Simulation summary

diamond cubic elemental silicon, scandium substitutional (Sc_Si), overall spin moment 0 μB when the defect charge is +1, 1 μB when it is 0, metastable arrangement when it is 0 / DD-r2SCAN (remark: it has rearranged away from the named sites) / mass-weighted displacement ΔQ between the charge states (+1/0) 1.06 amu^½ Å / largest displacement of an atom between the charge states (+1/0) 0.09 Å
monoclinic zirconium oxide [P2_1/c], missing zirconium atom (v_Zr), overall spin moment 0 μB when the defect charge is -2, 1 μB when it is -3, metastable arrangement when it is -2 / r²SCAN (remark: one charge is never the lowest (negative U)) / mass-weighted displacement ΔQ between the charge states (-2/-3) 5.27 amu^½ Å / largest displacement of an atom between the charge states (-2/-3) 0.88 Å
zinc-blende SiGe [F-43m], Ni on Si's site, an ordered alloy, net spin 1 μB at charge +1 and 2 μB at charge 0 / r²SCAN (remark: the same atoms are lower as another defect; the spin is unsure) / mass-weighted displacement ΔQ between the charge states (+1/0) 1.35 amu^½ Å / largest displacement of an atom between the charge states (+1/0) 0.06 Å
a-Al2O3/a-InGa3Zn2O8 interface with a nearby oxygen vacancy, d = 1.9 Å from interface 1 into a-Al2O3, first shell 2 Al / 1 Ga / HSE (remark: one site in one model; one charge is only metastable; a nearby site is lower; a lower state of another sort isn't counted; a lower structure may be missing; this method missed its lab check; includes rebonding) / mass-weighted displacement ΔQ between the charge states (+2/0) 13.5 amu^½ Å
hexagonal gallium mononitride, arsenic dopant on a gallium site (As_Ga), net magnetization 0 μB (q = +2), 1 μB (q = +1) / r²SCAN (remark: one charge is never the lowest (negative U)) / mass-weighted displacement ΔQ between the charge states (+2/+1) 1.75 amu^½ Å / largest displacement of an atom between the charge states (+2/+1) 0.29 Å
alpha-quartz silicon(IV) oxide, iridium dopant on a silicon site (Ir_Si), net magnetization 2 μB (q = -1), 1 μB (q = -2) / r²SCAN / mass-weighted displacement ΔQ between the charge states (-1/-2) 3.41 amu^½ Å / largest displacement of an atom between the charge states (-1/-2) 0.45 Å
α-aluminium oxide [R-3c], interstitial iridium (Ir_i), net magnetization 0 μB (q = +1), 1 μB (q = 0) / HSE (remark: one charge is never the lowest (negative U)) / mass-weighted displacement ΔQ between the charge states (+1/0) 4.79 amu^½ Å / largest displacement of an atom between the charge states (+1/0) 0.30 Å
InGaZnO4 [P2/m], Pt on Ga's site, with its cations ordered, net spin 0 μB at charge +1 and 1 μB at charge 0 / DD-r2SCAN / mass-weighted displacement ΔQ between the charge states (+1/0) 2.28 amu^½ Å / largest displacement of an atom between the charge states (+1/0) 0.23 Å
zinc blende gallium monoarsenide, chromium dopant on a gallium site (Cr_Ga), net magnetization 3 μB (q = 0), 4 μB (q = -1) / r²SCAN / mass-weighted displacement ΔQ between the charge states (0/-1) 2.35 amu^½ Å / largest displacement of an atom between the charge states (0/-1) 0.10 Å
β-trisilicon tetranitride, zirconium dopant on a silicon site (Zr_Si), net magnetization 0 μB (q = 0), 1 μB (q = -1) / HISS / mass-weighted displacement ΔQ between the charge states (0/-1) 1.77 amu^½ Å / largest displacement of an atom between the charge states (0/-1) 0.15 Å
beta-gallia, tellurium dopant on an oxygen site (Te_O), 3-coordinate O site, mean O–Ga bond length 1.91 Å, spin-only moments 1 μB (charge +3) and 0 μB (charge +2) / HSE (remark: one charge is never the lowest (negative U)) / mass-weighted displacement ΔQ between the charge states (+3/+2) 4.18 amu^½ Å / largest displacement of an atom between the charge states (+3/+2) 0.32 Å
In on Hf's site near the interface of amorphous HfO2 on amorphous InGaZn4O7, 0.7 Å into the amorphous HfO2 from interface 1, at a site bonded to 5 O / HSE (remark: one site in one model; this method missed its lab check; includes rebonding) / mass-weighted displacement ΔQ between the charge states (+1/-1) 15.9 amu^½ Å
wurtzite zinc monoxide, complex formed by a missing oxygen atom and interstitial hydrogen (v_O–H_i), overall spin moment 0 μB when the defect charge is +3, 1 μB when it is +2, metastable arrangement when it is +2 / DD-r2SCAN (remark: one charge is never the lowest (negative U); the pair isn't bound at some charges) / mass-weighted displacement ΔQ between the charge states (+3/+2) 5.87 amu^½ Å / largest displacement of an atom between the charge states (+3/+2) 0.42 Å
monoclinic hafnium dioxide, interstitial molybdenum (Mo_i), net magnetization 1 μB (q = +5), 2 μB (q = +4) / HSE (remark: the spin is unsure; an unsure charge correction) / mass-weighted displacement ΔQ between the charge states (+5/+4) 1.98 amu^½ Å / largest displacement of an atom between the charge states (+5/+4) 0.10 Å
hafnium zirconate (HfZrO4) [Pc], copper dopant on a hafnium site (Cu_Hf), net magnetization 3 μB (q = 0), 2 μB (q = -1) / DD-r2SCAN (remark: the same atoms are lower as another defect; the spin is unsure) / mass-weighted displacement ΔQ between the charge states (0/-1) 3.35 amu^½ Å / largest displacement of an atom between the charge states (0/-1) 0.21 Å
N vacancy near the Si3N4/GaN interface, polar faces of GaN, 1.2 Å from the Ga-face GaN (0001) interface (interface 1) into the amorphous Si3N4, bonded to 1 Ga + 2 Si / HSE (remark: one site in one model; the glass itself may hold the carrier; this method missed its lab check; includes rebonding) / mass-weighted displacement ΔQ between the charge states (+3/+1) 9.1 amu^½ Å
wurtzite aluminium nitride [P6_3mc], nitrogen antisite on the aluminum site (N_Al), overall spin moment 0 μB when the defect charge is 0, 1 μB when it is -1, metastable arrangement when it is -1 / DD-r2SCAN / mass-weighted displacement ΔQ between the charge states (0/-1) 3.57 amu^½ Å / largest displacement of an atom between the charge states (0/-1) 0.57 Å
O vacancy near the interface of a Hf0.5Zr0.5O2 and SiO2 bilayer on Si(001), Hf0.5Zr0.5O2 outermost, 0.4 Å into the amorphous SiO2 from interface 3, the second interface of SiO2 with Hf0.5Zr0.5O2, at a site bonded to 1 Hf + 1 Si + 1 Zr / HSE (remark: one site in one model; one charge is only metastable; not converged with the cell's size; this method missed its lab check; includes rebonding) / mass-weighted displacement ΔQ between the charge states (+2/0) 11.0 amu^½ Å
N vacancy close to the Si(001)/Si2N2O interface, z = 3.2 Å into a-Si2N2O (z = 0 at interface 2), bonding neighbors: 3 Si / HSE (remark: one site in one model; a metastable level; this method missed its lab check; includes rebonding) / mass-weighted displacement ΔQ between the charge states (0/-1) 6.4 amu^½ Å
diamond-cubic germanium [Fd-3m], nitrogen–vacancy pair (N_Ge–v_Ge), net magnetization 0 μB (q = -1), 1 μB (q = -2) / HSE (remark: the spin is unsure; depends on the cell's size) / mass-weighted displacement ΔQ between the charge states (-1/-2) 2.92 amu^½ Å / largest displacement of an atom between the charge states (-1/-2) 0.13 Å
an O vacancy near the interface of HfO2/SiO2 on Si(001), 1.6 Å into the amorphous HfO2 from interface 2, the first interface of SiO2 with HfO2, at a site bonded to 3 Hf / HSE (remark: one site in one model; one charge is only metastable; the glass itself may hold the carrier; the defect moves or rebonds away from this site; a lower structure may be missing; this method missed its lab check; includes rebonding) / mass-weighted displacement ΔQ between the charge states (+2/+1) 7.0 amu^½ Å
4H-carborundum [P6_3mc], beryllium dopant on a carbon site (Be_C), at the k site of C, total magnetic moment 2 μ_B for q = 0 and 1 μ_B for q = -1 / HSE (remark: the same atoms are lower as another defect; the spin is unsure) / mass-weighted displacement ΔQ between the charge states (0/-1) 1.00 amu^½ Å / largest displacement of an atom between the charge states (0/-1) 0.09 Å
interstitial O near the interface of orthorhombic HfO2(100) on amorphous SiO2, 1.3 Å into the amorphous SiO2 from interface 1, bonded to 1 O + 1 Si at charge 0, bonded to 1 Hf + 1 Si at charge -2 / HSE (remark: one site in one model; this method missed its lab check; includes rebonding) / mass-weighted displacement ΔQ between the charge states (0/-2) 15.6 amu^½ Å
sinoite (disilicon dinitride oxide), tin dopant on a silicon site (Sn_Si), net magnetization 1 μB (q = -1), 0 μB (q = -2) / HISS (remark: one charge is never the lowest (negative U)) / mass-weighted displacement ΔQ between the charge states (-1/-2) 5.39 amu^½ Å / largest displacement of an atom between the charge states (-1/-2) 0.81 Å
an O vacancy near the interface of amorphous Al2O3 on β-Ga2O3(-201), 0.8 Å into the β-Ga2O3 from interface 2, at a site bonded to 3 Ga / HSE (remark: one site in one model; includes a wider rearrangement of the stack; this method missed its lab check; includes rebonding) / mass-weighted displacement ΔQ between the charge states (+2/0) 14.9 amu^½ Å